DFT results

Q: What does r2SCAN+rVV10 with HSE06 band edges give for Cl on F's site in C18H6F6N2O4 in P21/c (site 4e at 0.33 0.02 0.72, in equilibrium with the phases into which the crystal would decompose)?
A: The ΔE_f(q = 0) with the Fermi energy at the VBM is 0.85 eV.